Computed values

Hf3PtSe8 (P-3m1), -3% (0001) biaxial strain by r²SCAN+D3(BJ) -> unit-cell parameter a 3.620 Å, lattice parameter c 24.54 Å, crystal density 8.121 g/cm^3, average nearest-neighbor distance ⟨dNN⟩ 2.600 Å, shortest Hf nearest-neighbour distance 2.636 Å, longest Hf–X distance (X = first-shell neighbor) 2.637 Å
B5N3As2 (Cm), -2% biaxial strain in the (001) plane by v2-sregTM -> electronic density of states near the Fermi level (within about 0.2 eV) 0.042 states/eV per atom